We ran hybrid DFT (HSE06) on the point defect Pd_Ta in ferroelectric LiTaO3 (space group R3c, rhombohedral) and found that its distance between Pd and its nearest neighbor O in the +2 charge state is 1.95 Å, its displacement of Pd from the lattice site in charge state +2 is 0.18 Å, its distance between Pd and its nearest neighbor O in the +1 charge state is 1.94 Å, its displacement of Pd from the lattice site in charge state +1 is 0.15 Å, its distance between Pd and its nearest neighbor O in the 0 charge state is 1.93 Å and its displacement of Pd from the lattice site in charge state 0 is 0.12 Å.